DFT results

- Ga5U3 [Cmmm]: PET-OMat-S (machine-learned potential) shear modulus (Hill average) 52.75 GPa, Young's modulus (Hill average) 130.2 GPa, Poisson's ratio (Hill average) 0.234
- ordered In0.25Al0.75As0.5P0.5 [Pmm2]: GFN1-xTB (tight binding) shear modulus (Hill average) 26.81 GPa, Young's modulus (Hill average) 71.00 GPa, energy of mixing from InAl3As4 and InAl3P4 in the Pmm2 structure -23.40 meV/atom, Poisson's ratio (Hill average) 0.324, Vickers hardness (empirical estimate) 4.048 GPa, longitudinal speed of sound in a polycrystal 5.246 km/s
- CoLaPoO6 [P312]: r²SCAN shear modulus (Hill average) 55.99 GPa, Young's modulus (Hill average) 148.7 GPa, elastic constant C11 248.9 GPa, elastic constant C12 124.2 GPa, elastic constant C13 98.33 GPa
- VTiZr3N5 [Imm2]: MACE-MPA-0 (machine-learned potential) (remark: not the ground state) shear modulus (Hill average) 117.3 GPa, Young's modulus (Hill average) 302.1 GPa, Poisson's ratio (Hill average) 0.287, longitudinal speed of sound in a polycrystal 7.742 km/s, transverse speed of sound in a polycrystal 4.230 km/s, elastic Debye temperature 627.6 K
- ordered HfAl0.5Ga2.5 [Cmmm]: MACE-MPA-0 (machine-learned potential) shear modulus (Hill average) 75.81 GPa, Young's modulus (Hill average) 183.7 GPa, highest zone-centre vibration of the computed cell 328.0 cm⁻¹, energy of mixing from HfGa3 and HfAl3 in the I4/mmm structure 13.82 meV/atom, Poisson's ratio (Hill average) 0.212, longitudinal speed of sound in a polycrystal 4.809 km/s
- Sc2La2N2O3 [Cm]: MACE-MPA-0+D3(BJ) (machine-learned potential) shear modulus (Hill average) 43.42 GPa, Young's modulus (Hill average) 114.8 GPa, highest zone-centre vibration of the computed cell 639.8 cm⁻¹, energy of mixing from La4N2O3 and Sc4N2O3 in the C2/m structure 92.50 meV/atom, Poisson's ratio (Hill average) 0.322, longitudinal speed of sound in a polycrystal 5.580 km/s
- LaYNi2O5 [Pm]: GGA-PBEsol shear modulus (Hill average) 61.08 GPa, Young's modulus (Hill average) 161.7 GPa, highest zone-centre vibration of the computed cell 611.4 cm⁻¹, energy of mixing from La2Ni2O5 and Y2Ni2O5 in the P42/m structure 10.66 meV/atom, Poisson's ratio (Hill average) 0.324, longitudinal speed of sound in a polycrystal 5.996 km/s
- wolframite-type GaTaO4 [P2/c]: GGA-PBEsol shear modulus (Hill average) 89.15 GPa, Young's modulus (Hill average) 234.6 GPa, Poisson's ratio (Hill average) 0.316
- Ni2Hf3Si4 [C2/m]: PET-OMat-S (machine-learned potential) shear modulus (Hill average) 83.08 GPa, Young's modulus (Hill average) 213.7 GPa, Poisson's ratio (Hill average) 0.286, longitudinal speed of sound in a polycrystal 5.444 km/s, transverse speed of sound in a polycrystal 2.981 km/s, elastic Debye temperature 400.3 K
- Ni2Y7Te2 [Imm2]: PET-OMat-S (machine-learned potential) shear modulus (Hill average) 30.05 GPa, Young's modulus (Hill average) 76.99 GPa, Poisson's ratio (Hill average) 0.281, longitudinal speed of sound in a polycrystal 4.169 km/s, transverse speed of sound in a polycrystal 2.301 km/s, elastic Debye temperature 256.2 K
- PtPdFe2Hf4Sb4 [I-4]: PET-OMat-S (machine-learned potential) shear modulus (Hill average) 67.85 GPa, Young's modulus (Hill average) 174.5 GPa, highest zone-centre vibration of the computed cell 249.3 cm⁻¹, energy of mixing from Hf2FePtSb2 and Hf2FePdSb2 in the I-42d structure 0.063 meV/atom, Poisson's ratio (Hill average) 0.286, longitudinal speed of sound in a polycrystal 4.511 km/s
- ordered AlSb0.5P0.5 [P-4m2]: GGA-PBEsol shear modulus (Hill average) 35.61 GPa, Young's modulus (Hill average) 90.80 GPa, energy of mixing from AlP and AlSb in the F-43m structure 70.30 meV/atom, Poisson's ratio (Hill average) 0.275, longitudinal speed of sound in a polycrystal 5.731 km/s, transverse speed of sound in a polycrystal 3.192 km/s
- LaTl2BiSe4 [P2/m]: PET-OMat-S (machine-learned potential) shear modulus (Hill average) 17.53 GPa, Young's modulus (Hill average) 45.06 GPa, highest zone-centre vibration of the computed cell 147.8 cm⁻¹, Poisson's ratio (Hill average) 0.285, longitudinal speed of sound in a polycrystal 2.889 km/s, transverse speed of sound in a polycrystal 1.583 km/s
- ordered IrIn0.2Al0.8 [P4/mmm]: PET-MAD-S 1.6 (machine-learned potential) shear modulus (Hill average) 103.0 GPa, Young's modulus (Hill average) 263.2 GPa, elastic constant C11 337.4 GPa, elastic constant C12 109.3 GPa, elastic constant C13 149.4 GPa, elastic constant C33 280.2 GPa
- Rh3Lu3Li2NaSb3 [Imm2]: GGA-PBEsol shear modulus (Hill average) 54.31 GPa, Young's modulus (Hill average) 139.3 GPa, highest zone-centre vibration of the computed cell 359.0 cm⁻¹, energy of mixing from LiLuRhSb and NaLuRhSb in the F-43m structure 5.181 meV/atom, Poisson's ratio (Hill average) 0.283, longitudinal speed of sound in a polycrystal 4.288 km/s
- Au3RbSe2 [P-3m1]: GGA-PBEsol shear modulus (Hill average) 7.20 GPa, Young's modulus (Hill average) 18.74 GPa, elastic constant C11 30.73 GPa, elastic constant C12 14.74 GPa, elastic constant C13 12.28 GPa, elastic constant C33 14.52 GPa
- Au2Ta3 [I4/mmm]: EAM (force field) (remark: doubtful: it relaxed to a cell whose proportions differ from the given one's by over 8%) shear modulus (Hill average) 43.40 GPa, Young's modulus (Hill average) 119.3 GPa, elastic constant C11 193.6 GPa, elastic constant C12 138.3 GPa, elastic constant C13 144.8 GPa, elastic constant C33 185.1 GPa
- ZnInLaTeSe2 [Pm]: MACE-MPA-0 (machine-learned potential) shear modulus (Hill average) 11.83 GPa, Young's modulus (Hill average) 29.09 GPa, highest zone-centre vibration of the computed cell 186.8 cm⁻¹, energy of mixing from LaInZnTe3 and LaInZnSe3 in the P21/m structure -2.917 meV/atom, Poisson's ratio (Hill average) 0.229, longitudinal speed of sound in a polycrystal 2.576 km/s
- MgSbAs [Cmc2_1]: PET-OMAD-S (machine-learned potential) shear modulus (Hill average) 23.53 GPa, Young's modulus (Hill average) 60.51 GPa, highest zone-centre vibration of the computed cell 275.9 cm⁻¹, energy of mixing from MgSb2 and MgAs2 in the Cmce structure 11.29 meV/atom, Poisson's ratio (Hill average) 0.286, longitudinal speed of sound in a polycrystal 3.963 km/s
- SrPb2Se3 [Immm]: PET-MAD-S 1.6 (machine-learned potential) shear modulus (Hill average) 26.73 GPa, Young's modulus (Hill average) 67.76 GPa, highest zone-centre vibration of the computed cell 154.1 cm⁻¹, Poisson's ratio (Hill average) 0.268, longitudinal speed of sound in a polycrystal 3.513 km/s, transverse speed of sound in a polycrystal 1.979 km/s
- ZrGeO4 [I41/amd]: MACE-MPA-0+D3(BJ) (machine-learned potential) shear modulus (Hill average) 79.38 GPa, Young's modulus (Hill average) 210.2 GPa, elastic constant C11 344.2 GPa, elastic constant C12 74.61 GPa, elastic constant C13 141.6 GPa, elastic constant C33 418.0 GPa
- Ni2Fe3Mn [C2/m]: MEAM (force field) shear modulus (Hill average) 47.77 GPa, Young's modulus (Hill average) 130.9 GPa, Poisson's ratio (Hill average) 0.370, longitudinal speed of sound in a polycrystal 5.375 km/s, transverse speed of sound in a polycrystal 2.438 km/s, elastic Debye temperature 360.4 K
- ordered YSe0.25S1.75 [P1]: SevenNet-0+D3(BJ) (machine-learned potential) shear modulus (Hill average) 19.15 GPa, Young's modulus (Hill average) 52.59 GPa, highest zone-centre vibration of the computed cell 459.2 cm⁻¹, energy of mixing from YS2 and YSe2 in the C2/m structure 9.362 meV/atom, Poisson's ratio (Hill average) 0.373, longitudinal speed of sound in a polycrystal 4.884 km/s
- CoFe6 [R-3]: MACE-MPA-0 (machine-learned potential) shear modulus (Hill average) 100.3 GPa, Young's modulus (Hill average) 259.9 GPa, elastic constant C11 362.3 GPa, elastic constant C12 142.6 GPa, elastic constant C13 128.6 GPa, elastic constant C33 388.4 GPa